[HISS] an O vacancy near the interface of amorphous La2O3 on amorphous SiO2, 2.9 Å into the amorphous La2O3 from interface 2, at a site bonded to 4 La (remark: one site in one model; the glass itself may hold the carrier; includes a wider rearrangement of the stack; the carrier is trapped on other atoms nearby; not converged with the cell's size; the same calculation in HSE06 missed its lab check): transition level above valence band of amorphous La2O3 (+1/0) = 4.90 eV
[PBEsol on HSE06 geometries] baddeleyite (ZrO2), Ti_Zr defect, charge -1, spin 1/2, about C1 symmetry, nucleus: Zr with 7 O at 2.06 to 2.29 Å, 3.43 Å from the atom with the most spin (remark: hardly checked against measurements for such a metal; the isotropic part lacks core polarization): axial ⁹¹Zr hyperfine coupling b (A∥ = a + 2b) = -0.37 MHz
[HSE06] interstitial-type C defect near the boundary of non-crystalline HfO2 on non-crystalline InGaZn4O7, 1.7 Å into the amorphous InGaZn4O7 from interface 2, bonded to 3 O at charge +4, bonded to 2 O + 1 Zn at charge +2 (remark: one site in one model; one charge is only metastable; not converged with the cell's size; this method missed its lab check): transition level above valence band of amorphous InGaZn4O7 (+4/+2) = 3.51 eV, transition level below conduction band of amorphous InGaZn4O7 (+4/+2) = -1.04 eV, transition level above valence band of amorphous HfO2 (+4/+2) = 3.54 eV, transition level below conduction band of amorphous HfO2 (+4/+2) = 2.02 eV
[HSE06 on r2SCAN geometries] amorphous Ga-Zn oxide (Ga:Zn = 1:1), O atom (bonded to 4 Zn; 2.62 Å from the defect) at an O vacancy holding one H (charge -1; as H on metal; the missing O was bonded to 1 Ga and 3 Zn; nearest metals Zn at 1.7 Å, Ga at 1.7 Å, Zn at 1.8 Å, Zn at 2.1 Å and Zn at 3.7 Å) (remark: such values missed their lab check; a learned potential made the glass; it may ionize in a larger cell; metals trap two of the electrons; the sign means little, as η is near 1): quadrupole coupling C_Q of ¹⁷O = 2.20 MHz
[PBEsol] TaAl3 [I4/mmm], D022 structure, in shear on (110) along [1-10], other stresses relaxed (remark: past the first instability in r2SCAN): true shear stress (at 17.5% shear strain) = 10.3 GPa, true shear stress (at 19.2% shear strain) = 10.2 GPa, true shear stress (at 21% shear strain) = 9.75 GPa
[one-shot HSE06 on r2SCAN+rVV10 orbitals and geometries] unsupported 6-cation-layer Hf0.5Zr0.5O2 (-111) slab cleaved from the monoclinic P21/c phase, Hf and Zr in alternate planes, bare, doped with 1 Y for Hf and 1 interstitial H per 44 Å² cell, dopants in the outermost cation layer (remark: not checked against measurements; the k-mesh can miss a band edge): ionisation energy (face near the dopants) = 6.64 eV, ionisation energy (far face) = 7.58 eV, electron affinity (face near the dopants) = 1.51 eV, electron affinity (far face) = 2.45 eV, computed band gap (counting any surface states) = 5.14 eV
[r2SCAN+rVV10//rev-vdW-DF2] the reaction Ir(cod)(Cp)* + O* → Ir(cyclo[CCH2CH2CHCHCH2CH2CH])(Cp)* + OH* on Ir(111) precovered with 7.4 O per nm², 1.61 nm² cell, cod: 1,5-cyclooctadiene (remark: the same calculation in rev-vdW-DF2 missed its lab check on clean surfaces' barriers; the barrier may be too high, as the path starts above the reactants' lowest state; the clean surface's cell may differ in width): energy of the transition state less that on the clean surface, both relative to the gas = 1.39 eV
[r2SCAN] an extra Ir atom in amorphous Sc2O3, charge +2, mean over cells' lowest sites (remark: this method missed its lab check; a learned potential made the glass): distance from Ir to its nearest atom = 1.96 Å
[r2SCAN ΔSCF on r2SCAN+rVV10 geometries] bare monoclinic HfO2(-111), C atom (in C2H6N; bonded to 3 H and N; one of 2 alike) of the adsorbed product of the step Ta(NMe2)5 → Ta(NMe2)4* + NMe2*, coverage 0.76 per nm² (remark: its lab check passed, but had no case like this; the product may have lower forms): core-level C 1s binding energy (from the vacuum level of the adsorbate-free surface, calibrated to one measured line) = 290.08 eV
[r2SCAN] TiSi2 [Cmcm], freestanding [100]-oriented nanowire, 1.36 nm in diameter,, 36 atoms per repeat, as Ti12Si24, 300 K, current along the wire (remark: not checked against measurements; magnetic here, unlike the bulk, perhaps spuriously; functionals differ widely on its moments; its moments gain little, and may vanish with more k-points): ballistic conductance = 9.24 G₀, ballistic conductance per cross-sectional area = 0.495 ×10¹⁵ S/m², ratio to the bulk's ballistic conductance per area = 1.37, ratio to the bulk's conductivity (at the same constant relaxation time) = 0.794, share of the ballistic conductance in the majority spin channel = 47 %
[HSE06] bixbyite In2O3 [Ia-3], Zn_In–Zn_In complex, in its lowest form at each charge (remark: the pair may not be bound; its two charges lie on unlike sites or axes; not checked against measurements): transition level above the valence band top at a hydrostatic volume change of -1.5% (0/-2) = 1.709 eV, transition level above the valence band top at a hydrostatic volume change of +1.5% (0/-2) = 1.695 eV, transition level above the valence band top at -2% biaxial strain in the (001) plane in the most favourable orientation (0/-2) = 1.770 eV, transition level above the valence band top at +2% biaxial strain in the (001) plane in the most favourable orientation (0/-2) = 1.714 eV, transition level above the valence band top at -1% strain under uniaxial stress along [110] in the most favourable orientation (0/-2) = 1.728 eV, transition level above the valence band top at +1% strain under uniaxial stress along [110] in the most favourable orientation (0/-2) = 1.711 eV
[PBEsol on HSE06 geometries] Ge, Hg_Ge defect, at the measured lattice, charge 0, spin 1, about C3v symmetry, nucleus: Ge with 4 Ge at 2.42 to 2.45 Å, 4.1 Å from the atom with the most spin, mean of 3 alike (remark: the ground state is unsure; probably depends on the cell's size; sensitive to the k-mesh; the isotropic part lacks core polarization): isotropic ⁷³Ge hyperfine coupling a = 0.47 MHz, axial ⁷³Ge hyperfine coupling b (A∥ = a + 2b) = -0.22 MHz